Calculated properties

CaHf<sub>2</sub>O<sub>6</sub>Pb (#44), neutral O vacancy (V<sub>O</sub>) (site 1 of 3), 40-atom supercell, elemental reference states
functional: SevenNet-l3i5 (machine-learned potential)
defect formation energy: 6.47 eV

MgZnGa4O8 (R3m), neutral O interstitial, 28-atom cell, from the pure elements
functional: TM
remark: doubtful: it includes the strain energy of another functional's geometry
defect formation energy: 2.44 eV

NiY<sub>8</sub> (#189), neutral Y self-interstitial (Y<sub>i</sub>), Ni-rich environment, 27 atoms per supercell
functional: MACE-MPA-0 (machine-learned potential)
defect formation energy: 1.68 eV

NiPt<sub>4</sub>V<sub>3</sub> (#47), neutral vanadium-on-Ni antisite defect, 32-atom supercell, elemental reference states
functional: GGA-PBEsol
defect formation energy: -0.78 eV

Cr<sub>2</sub>GeMnSe<sub>6</sub> (#146), neutral Se vacancy (V<sub>Se</sub>) (site 2 of 2), 30-atom supercell, elemental reference states
functional: MACE-MPA-0 (machine-learned potential)
defect formation energy: 1.38 eV

Hf4GePN2 (P-6m2), neutral O interstitial, 32-atom cell, from the pure elements
functional: rMS-RPBEl
remark: doubtful: it includes the strain energy of another functional's geometry
defect formation energy: -1.73 eV

In6N5As (P3m1), neutral In vacancy (site 3 of 6), 36-atom cell, from the pure elements
functional: r²SCAN
defect formation energy: 5.20 eV

TiRhCu (I4mm), neutral Cu-on-Ti antisite, 27-atom cell, from the pure elements
functional: r²SCAN
defect formation energy: 1.63 eV